1. CuInSnO₄ (Imma): GGA-PBEsol net moment 0.0 μB/atom